First-principles data

[GFN1-xTB (tight binding)] Ga5P3As2 in Imm2, orthorhombic: G_VRH = 35.01 GPa, Young's modulus E in the Hill approximation = 88.82 GPa, Poisson's ratio (Hill) = 0.269, Vickers hardness (empirical model) = 5.286 GPa, longitudinal sound speed in the polycrystalline material = 5.097 km s⁻¹, S-wave velocity of the polycrystalline material = 2.867 km s⁻¹
[PET-OMat-S (machine-learned potential)] Ba2SrLa3Ca6 in I4mm: G_VRH = 9.22 GPa, Young's modulus E in the Hill approximation = 23.14 GPa, maximum zone-centre vibrational frequency of the computational cell = 151.6 1/cm, energy relative to the composition-weighted average of BaSr2Ca3 and BaLa2Ca3 in their P4/mmm forms = 13.23 meV atom⁻¹, Poisson's ratio (Hill) = 0.255, longitudinal sound speed in the polycrystalline material = 2.994 km s⁻¹
[SevenNet-0 (machine-learned potential)] Rb2SO2F4 in I4/mmm, tetragonal: G_VRH = 7.27 GPa, Young's modulus E in the Hill approximation = 18.96 GPa, Poisson's ratio (Hill) = 0.305, longitudinal sound speed in the polycrystalline material = 2.873 km s⁻¹, S-wave velocity of the polycrystalline material = 1.522 km s⁻¹, Debye temperature from elastic constants = 192.2 K
[PET-MAD-S 1.6 (machine-learned potential)] ScAu2Sb (scandium gold antimonide) in I4/mmm, tetragonal: G_VRH = 19.29 GPa, Young's modulus E in the Hill approximation = 54.60 GPa, elastic stiffness constant C11 = 129.6 GPa, elastic stiffness constant C12 = 95.24 GPa, elastic stiffness constant C13 = 87.52 GPa, elastic stiffness constant C33 = 170.5 GPa
[SevenNet-l3i5 (machine-learned potential)] Ir-Ag-Cu compound IrAg2Cu3 in P2/m, monoclinic: G_VRH = 39.05 GPa, Young's modulus E in the Hill approximation = 107.2 GPa, Poisson's ratio (Hill) = 0.373, longitudinal sound speed in the polycrystalline material = 4.101 km s⁻¹, S-wave velocity of the polycrystalline material = 1.843 km s⁻¹, Debye temperature from elastic constants = 254.3 K
[PET-OMAD-S (machine-learned potential)] pyrite-type ruthenium ditelluride: G_VRH = 72.71 GPa, Young's modulus E in the Hill approximation = 179.7 GPa, elastic stiffness constant C11 = 231.6 GPa, elastic stiffness constant C12 = 54.02 GPa, elastic stiffness constant C44 = 63.59 GPa, Poisson's ratio (Hill) = 0.235
[PET-OMat-S (machine-learned potential)] Y2TiNbGe2 (yttrium titanium niobium germanide) in P-4m2, tetragonal: G_VRH = 43.42 GPa, Young's modulus E in the Hill approximation = 111.5 GPa, elastic stiffness constant C11 = 122.6 GPa, elastic stiffness constant C12 = 88.55 GPa, elastic stiffness constant C13 = 50.65 GPa, elastic stiffness constant C33 = 151.9 GPa
[PET-OMat-S (machine-learned potential)] SrVAsO6 in P312: G_VRH = 53.78 GPa, Young's modulus E in the Hill approximation = 138.0 GPa, elastic stiffness constant C11 = 230.4 GPa, elastic stiffness constant C12 = 104.7 GPa, elastic stiffness constant C13 = 50.38 GPa, elastic stiffness constant C33 = 136.1 GPa
[PET-OMat-S (machine-learned potential)] TiNiB4 (titanium nickel boride) in Cmmm, orthorhombic: G_VRH = 121.3 GPa, Young's modulus E in the Hill approximation = 308.7 GPa, Poisson's ratio (Hill) = 0.273, longitudinal sound speed in the polycrystalline material = 8.803 km s⁻¹, S-wave velocity of the polycrystalline material = 4.921 km s⁻¹, Debye temperature from elastic constants = 806.3 K
[PET-OMat-S (machine-learned potential)] Zn3Be2S3Se2 in R3m, rhombohedral: G_VRH = 38.18 GPa, Young's modulus E in the Hill approximation = 96.95 GPa, elastic stiffness constant C11 = 120.4 GPa, elastic stiffness constant C12 = 46.80 GPa, elastic stiffness constant C13 = 36.94 GPa, elastic stiffness constant C33 = 150.3 GPa
[PET-OMAD-S (machine-learned potential)] SrRh2Sn2 in I4/mmm: G_VRH = 34.51 GPa, Young's modulus E in the Hill approximation = 90.95 GPa, elastic stiffness constant C11 = 122.2 GPa, elastic stiffness constant C12 = 61.97 GPa, elastic stiffness constant C13 = 64.47 GPa, elastic stiffness constant C33 = 121.8 GPa
[EAM (force field)] Zr-Au-Al compound Zr2AuAl3 in R-3m, rhombohedral: G_VRH = 26.60 GPa, Young's modulus E in the Hill approximation = 74.05 GPa, elastic stiffness constant C11 = 152.8 GPa, elastic stiffness constant C12 = 99.60 GPa, elastic stiffness constant C13 = 92.69 GPa, elastic stiffness constant C33 = 150.2 GPa